Relaxed structures from a DFT study of a recoiling Mg atom in MgO (Fm-3m); bonded to 6 O, 184-atom cell at 0 K, 42° from pointing at a bonded neighbour, on a line that passes 0.6 Å from the Mg atom 2.9 Å ahead

They can include metastable forms, forms that only their symmetry keeps from distorting, and reference structures, such as a clean host or a free molecule. Many lattices were held, and may come from another functional. Learned potentials proposed many of the starting structures, and made any amorphous part.

A supercell after a recoil (92 Mg and 92 O atoms), relaxed in r2SCAN:
184
Lattice="-10.4877 4.1951 6.2926 2.0975 2.0975 12.5853 0 12.5853 4.1951" pbc="T T T"
Mg -0.168 1.92 1.986
O -2.239 1.988 2.064
O -0.152 4.104 2.066
Mg -4.309 4.064 4.097
Mg -0.138 4.067 4.139
O -4.317 6.189 4.098
Mg -2.182 6.181 4.091
O -0.13 6.167 4.15
O -0.14 10.228 4.148
Mg -2.22 1.968 4.152
O -0.155 1.998 4.187
O -2.245 4.087 4.159
O -2.248 8.252 4.153
Mg -0.119 8.259 4.154
Mg -6.575 3.76 5.921
Mg -4.105 6.462 5.995
O -4.362 4.038 6.23
O -8.409 4.063 6.222
Mg -2.196 4.067 6.235
Mg -8.624 6.107 6.231
O -6.384 6.23 6.228
O -2.204 6.179 6.24
Mg -6.443 8.305 6.235
Mg -2.148 8.348 6.24
O -4.31 8.351 6.237
Mg -4.302 10.417 6.236
Mg -0.136 10.455 6.191
Mg -2.17 12.472 6.195
O -2.254 1.983 6.263
Mg -0.145 1.975 6.268
O -0.141 4.078 6.255
Mg -0.122 6.167 6.267
O -0.122 8.259 6.268
O -2.222 10.387 6.253
O -4.35 12.472 6.261
O -0.139 12.478 6.399
Mg -5.406 5.114 7.301
O -0.144 1.972 8.33
Mg -8.605 8.314 8.328
O -2.245 8.265 8.34
Mg -0.127 8.282 8.347
O -8.53 10.372 8.337
Mg -6.426 10.376 8.33
Mg -2.222 10.39 8.348
O -6.426 12.437 8.329
Mg -8.538 12.455 8.341
Mg -4.314 12.455 8.332
Mg -6.412 14.47 8.257
O -4.334 14.563 8.345
O -6.399 4.046 8.402
O -2.202 4.064 8.355
Mg -0.098 4.06 8.375
O -8.574 6.189 8.356
O -4.335 6.187 8.351
Mg -2.205 6.179 8.358
O -0.142 6.169 8.352
O -6.44 8.324 8.363
Mg -4.328 8.31 8.357
O -4.328 10.368 8.35
O -0.14 10.354 8.364
O -2.25 12.468 8.374
Mg -0.146 12.459 8.378
Mg -4.101 3.796 8.61
Mg -6.685 6.436 8.601
O -0.126 4.08 10.448
O -2.243 6.165 10.432
Mg -0.112 6.166 10.445
O -8.522 8.262 10.438
O -4.339 8.261 10.442
Mg -2.219 8.266 10.439
O -0.137 8.268 10.437
Mg -8.533 10.374 10.429
O -6.428 10.364 10.448
Mg -4.318 10.366 10.449
O -2.237 10.358 10.448
Mg -0.133 10.362 10.445
O -8.515 12.44 10.435
Mg -6.444 12.422 10.433
O -4.335 12.445 10.447
O -6.412 14.468 10.415
Mg -4.325 14.498 10.428
Mg -8.628 14.571 10.423
Mg -6.459 4.06 10.468
O -4.322 4.061 10.502
Mg -2.165 4.067 10.514
Mg -8.604 6.153 10.491
O -6.444 6.193 10.497
Mg -4.327 6.175 10.486
Mg -6.429 8.331 10.525
Mg -2.24 12.447 10.454
O -0.144 12.462 10.454
O -2.245 4.093 12.549
O 1.961 4.222 12.541
O -8.537 6.173 12.545
O -4.33 6.18 12.539
Mg -2.211 6.17 12.535
O -0.149 6.194 12.531
Mg -8.542 8.267 12.543
Mg -4.313 8.272 12.549
O -2.236 8.275 12.532
Mg -0.135 8.277 12.53
O -8.529 10.362 12.538
O -4.335 10.361 12.542
Mg -2.226 10.372 12.543
O -0.138 10.366 12.535
Mg -4.342 12.435 12.545
Mg -8.542 12.473 12.531
O -6.436 12.451 12.543
O -2.234 12.452 12.537
Mg -0.119 12.462 12.536
Mg -6.452 14.519 12.531
O -8.519 14.569 12.525
Mg -8.627 16.658 12.458
Mg -0.057 4.014 12.557
Mg -4.322 4.079 12.565
Mg -6.439 6.178 12.574
O -6.428 8.277 12.555
Mg -6.447 10.366 12.559
O -4.329 14.492 12.551
Mg -2.175 14.508 12.55
Mg -2.22 4.066 14.619
Mg -8.525 6.175 14.621
O -6.417 6.174 14.62
Mg -4.339 6.178 14.612
O -2.232 6.179 14.625
Mg -0.13 6.173 14.616
O -8.52 8.285 14.623
Mg -6.43 8.277 14.646
O -4.327 8.279 14.632
Mg -2.239 8.287 14.617
O -0.14 8.278 14.625
Mg 1.955 8.288 14.623
O -6.422 10.365 14.645
Mg -4.331 10.376 14.645
O -2.235 10.38 14.62
Mg -0.118 10.377 14.632
O 1.962 10.355 14.624
Mg -6.434 12.448 14.645
O -4.336 12.447 14.645
O -8.523 12.466 14.632
Mg -2.222 12.485 14.627
O -0.142 12.466 14.628
Mg -8.554 14.562 14.626
O -6.427 14.554 14.634
O -2.266 14.573 14.613
Mg -8.528 10.365 14.653
Mg -4.344 14.489 14.703
Mg -0.056 14.563 14.7
O -8.516 16.667 14.653
O -8.534 6.172 16.589
O -4.304 6.153 16.641
Mg -6.546 6.165 16.725
O -6.413 8.26 16.737
Mg -4.337 8.268 16.698
Mg -6.439 10.349 16.743
O -8.519 10.385 16.719
O -4.32 10.36 16.734
Mg -2.215 10.466 16.662
Mg -8.519 12.471 16.724
O -6.424 12.463 16.735
O -2.255 12.477 16.721
Mg -0.059 12.549 16.726
O -8.523 14.561 16.732
Mg -6.429 14.569 16.742
O -4.342 14.552 16.742
Mg -2.244 14.572 16.731
O -0.275 14.573 16.735
O -6.423 16.662 16.738
Mg -8.526 8.216 16.804
Mg -4.339 12.446 16.754
Mg -8.529 16.656 16.75
Mg -8.528 10.397 18.815
O -6.409 10.377 18.836
O -8.525 12.476 18.824
Mg -6.436 12.475 18.821
O -4.332 12.465 18.83
Mg -4.338 14.543 18.812
Mg -8.526 14.577 18.841
O -6.426 14.559 18.83
O -8.522 16.645 18.816
Mg -6.439 16.649 18.839
O -4.333 16.644 18.814
O -6.409 16.653 20.923
Mg -8.54 16.715 20.978
